Mg3Sc3Pd2Au (space group P-62m) by PET-OMat-S (machine-learned potential) -> atomic volume 19.8 Å3/atom
L12 FePd3 (space group Pm-3m), lead-on-iron substitution, sublattice concentration 1/8 by MS-B86bl (remark: doubtful) -> total spin magnetic moment of the cell 31.74 Bohr magnetons